Σ11 (332)[1-10] symmetric tilt grain boundary in diamond-cubic C / DFT-r2SCAN (remark: from thin grains and few k-points, so it can be tenths of an eV off) / highest occupied level relative to the bulk valence band maximum: -0.22 eV / lowest empty level relative to the bulk conduction band minimum: -0.18 eV
the Σ13 (320)[001] symmetric tilt grain boundary in rutile SnO2 / DFT-r2SCAN (remark: from thin grains and few k-points, so it can be tenths of an eV off; may depend on the cell's size) / highest occupied level relative to the bulk valence band maximum: -0.05 eV / lowest empty level relative to the bulk conduction band minimum: -0.24 eV